Simulation summary

At the r2SCAN+rVV10 and HSE06 level, CuHO5STl (P2_1/m, #11) shows a static ε_r of 15.5.

According to r2SCAN and HSE06, Be2Gd2GeO7 (P-42_1m, #113) has a static ε_r of 12.2.

At the r2SCAN and r2SCAN+rVV10 level, InGeAsS (P3m1) shows a static ε_r of 10.8.

At the r2SCAN+U and HSE06 level, Y2MnGe4O12 (Cmme) shows a static ε_r of 12.1.